[DFT (PBEsol)] Rh (Fm-3m), Zr on Rh's site (remark: this method missed its lab check): formation energy relative to the unstrained crystal at -1.5% hydrostatic volume strain = 167 meV, formation energy relative to the unstrained crystal at +1.5% hydrostatic volume strain = -162 meV, formation energy shift under -2% in-plane biaxial strain on (111) = 332 meV, formation energy shift under +2% in-plane biaxial strain on (111) = -315 meV, formation energy relative to the unstrained crystal at -1% strain under [100] uniaxial stress = 41 meV, formation energy relative to the unstrained crystal at +1% strain under [100] uniaxial stress = -44 meV
[hybrid DFT (HSE06)] wurtzite aluminum nitride (P6₃mc), Zr_Al-V_N, in its lowest form at each charge (remark: not checked against measurements): change in charged-state formation energy at E_F = VBM, q = -1, hydrostatic ΔV/V = -1.5% = 143 meV, change in charged-state formation energy at E_F = VBM, q = -1, hydrostatic ΔV/V = +1.5% = -148 meV, change in defect formation energy at -2% biaxial strain in the (001) plane for charge state -1, with the Fermi level at the VBM = 450 meV, change in defect formation energy at +2% biaxial strain in the (001) plane for charge state -1, with the Fermi level at the VBM = -523 meV, change in defect formation energy at -1% strain under uniaxial stress along [100] for charge state -1, most favorable orientation, Fermi level at the VBM = 71 meV, change in defect formation energy at +1% strain under uniaxial stress along [100] for charge state -1, most favorable orientation, Fermi level at the VBM = -128 meV
[hybrid DFT (HSE06)] α-aluminum oxide, As_O, in its lowest form at each charge (remark: the supercell may bias an open shell's anisotropy; not checked against measurements): hydrostatic strain-induced shift in formation energy for charge state q = 0 at ΔV/V = -1.5% = 477 meV, hydrostatic strain-induced shift in formation energy for charge state q = 0 at ΔV/V = +1.5% = -469 meV, change in defect formation energy at -2% biaxial strain in the (001) plane for charge state 0 = 1045 meV, change in defect formation energy at +2% biaxial strain in the (001) plane for charge state 0 = -1064 meV, strain-induced shift in formation energy for the lowest-energy defect orientation, uniaxial stress along [100], -1% strain, q = 0 = 174 meV, strain-induced shift in formation energy for the lowest-energy defect orientation, uniaxial stress along [100], +1% strain, q = 0 = -210 meV
[hybrid DFT (HSE06)] cubic diamond (carbon), Be_C, in its lowest form at each charge (remark: the spin is unsure): hydrostatic strain-induced shift in formation energy for charge state q = 0 at ΔV/V = -1.5% = 187 meV, hydrostatic strain-induced shift in formation energy for charge state q = 0 at ΔV/V = +1.5% = -188 meV, strain-induced change in formation energy of the defect in charge state 0, most favourable orientation, (001) biaxial strain of -2% = 271 meV, strain-induced change in formation energy of the defect in charge state 0, most favourable orientation, (001) biaxial strain of +2% = -551 meV, strain-induced shift in formation energy for the lowest-energy defect orientation, uniaxial stress along [110], -1% strain, q = 0 = 68 meV, strain-induced shift in formation energy for the lowest-energy defect orientation, uniaxial stress along [110], +1% strain, q = 0 = -167 meV
[hybrid DFT (HSE06)] monoclinic zirconium dioxide, Tc_Zr, in its lowest form at each charge (remark: the supercell may bias an open shell's anisotropy; not checked against measurements): change in charged-state formation energy at E_F = VBM, q = -1, hydrostatic ΔV/V = -1.5% = 13 meV, change in charged-state formation energy at E_F = VBM, q = -1, hydrostatic ΔV/V = +1.5% = 10 meV, change in defect formation energy at -2% biaxial strain in the (001) plane for charge state -1, with the Fermi level at the VBM = 14 meV, change in defect formation energy at +2% biaxial strain in the (001) plane for charge state -1, with the Fermi level at the VBM = 19 meV, formation energy relative to the unstrained crystal at -1% strain under [100] uniaxial stress, charge -1, Fermi energy at the valence band edge = 47 meV, formation energy relative to the unstrained crystal at +1% strain under [100] uniaxial stress, charge -1, Fermi energy at the valence band edge = -44 meV
[hybrid DFT (HSE06)] zinc-blende Si₀.₅Ge₀.₅, Ga_Si-V_Si, an ordered alloy, in its lowest form at each charge (remark: not checked against measurements): hydrostatic strain-induced shift in formation energy for charge state q = 0 at ΔV/V = -1.5% = -79 meV, hydrostatic strain-induced shift in formation energy for charge state q = 0 at ΔV/V = +1.5% = 50 meV, strain-induced change in formation energy of the defect in charge state 0, most favourable orientation, (001) biaxial strain of +2% = -52 meV, strain-induced shift in formation energy for the lowest-energy defect orientation, uniaxial stress along [110], -1% strain, q = 0 = -140 meV, strain-induced shift in formation energy for the lowest-energy defect orientation, uniaxial stress along [110], +1% strain, q = 0 = -25 meV
[DFT (PBEsol)] L12 scandium trialuminide, Ir_Sc (remark: not checked against measurements): formation energy relative to the unstrained crystal at -1.5% hydrostatic volume strain = -23 meV, formation energy relative to the unstrained crystal at +1.5% hydrostatic volume strain = 18 meV, formation energy shift under -2% in-plane biaxial strain on (001), energetically preferred orientation = -184 meV, formation energy shift under +2% in-plane biaxial strain on (001), energetically preferred orientation = -66 meV, strain-induced shift in formation energy for the lowest-energy defect orientation, uniaxial stress along [100], -1% strain = -37 meV, strain-induced shift in formation energy for the lowest-energy defect orientation, uniaxial stress along [100], +1% strain = -46 meV
[hybrid DFT (HSE06)] silicon-I, As_Si-B_Si, in its lowest form at each charge: hydrostatic strain-induced shift in formation energy for charge state q = 0 at ΔV/V = -1.5% = -146 meV, hydrostatic strain-induced shift in formation energy for charge state q = 0 at ΔV/V = +1.5% = 140 meV, strain-induced change in formation energy of the defect in charge state 0, most favourable orientation, (001) biaxial strain of -2% = -248 meV, strain-induced change in formation energy of the defect in charge state 0, most favourable orientation, (001) biaxial strain of +2% = 231 meV, strain-induced shift in formation energy for the lowest-energy defect orientation, uniaxial stress along [110], -1% strain, q = 0 = -59 meV, strain-induced shift in formation energy for the lowest-energy defect orientation, uniaxial stress along [110], +1% strain, q = 0 = 53 meV
[hybrid DFT (HSE06)] HfZrO4 (Pc), interstitial H next to interstitial H, an ordered alloy, in its lowest form at each charge (remark: not checked against measurements): change in charged-state formation energy at E_F = VBM, q = -2, hydrostatic ΔV/V = -1.5% = 116 meV, change in charged-state formation energy at E_F = VBM, q = -2, hydrostatic ΔV/V = +1.5% = -108 meV, change in defect formation energy at -2% biaxial strain in the (001) plane for charge state -2, with the Fermi level at the VBM = -21 meV, change in defect formation energy at +2% biaxial strain in the (001) plane for charge state -2, with the Fermi level at the VBM = -60 meV, formation energy relative to the unstrained crystal at -1% strain under [100] uniaxial stress, charge -2, Fermi energy at the valence band edge = -88 meV, formation energy relative to the unstrained crystal at +1% strain under [100] uniaxial stress, charge -2, Fermi energy at the valence band edge = 76 meV
[hybrid DFT (HSE06)] diamond-cubic Ge (Fd-3m), C on Ge's site, in its lowest form at each charge: hydrostatic strain-induced shift in formation energy for charge state q = 0 at ΔV/V = -1.5% = -196 meV, hydrostatic strain-induced shift in formation energy for charge state q = 0 at ΔV/V = +1.5% = 187 meV, change in defect formation energy at -2% biaxial strain in the (001) plane for charge state 0 = -349 meV, change in defect formation energy at +2% biaxial strain in the (001) plane for charge state 0 = 317 meV, ΔE^f (q = 0, σ ∥ [110], ε = -1%) = -83 meV, ΔE^f (q = 0, σ ∥ [110], ε = +1%) = 80 meV
[hybrid DFT (HSE06)] beta-gallium(III) oxide, C_O-Hᵢ, in its lowest form at each charge (remark: not checked against measurements): change in charged-state formation energy at E_F = VBM, q = -1, hydrostatic ΔV/V = -1.5% = 144 meV, change in charged-state formation energy at E_F = VBM, q = -1, hydrostatic ΔV/V = +1.5% = -142 meV, change in defect formation energy at -2% biaxial strain in the (001) plane for charge state -1, with the Fermi level at the VBM = 248 meV, change in defect formation energy at +2% biaxial strain in the (001) plane for charge state -1, with the Fermi level at the VBM = -327 meV, formation energy relative to the unstrained crystal at -1% strain under [100] uniaxial stress, charge -1, Fermi energy at the valence band edge = 40 meV, formation energy relative to the unstrained crystal at +1% strain under [100] uniaxial stress, charge -1, Fermi energy at the valence band edge = -41 meV
[hybrid DFT (HSE06)] InGaZnO4 (P2/m), W on In's site next to a vacancy of Zn, with its cations ordered, in its lowest form at each charge (remark: not checked against measurements): change in charged-state formation energy at E_F = VBM, q = +1, hydrostatic ΔV/V = -1.5% = -55 meV, change in charged-state formation energy at E_F = VBM, q = +1, hydrostatic ΔV/V = +1.5% = 21 meV, change in defect formation energy at -2% biaxial strain in the (001) plane for charge state +1, with the Fermi level at the VBM = -242 meV, change in defect formation energy at +2% biaxial strain in the (001) plane for charge state +1, with the Fermi level at the VBM = 160 meV, formation energy relative to the unstrained crystal at -1% strain under [100] uniaxial stress, charge +1, Fermi energy at the valence band edge = 8 meV, formation energy relative to the unstrained crystal at +1% strain under [100] uniaxial stress, charge +1, Fermi energy at the valence band edge = -16 meV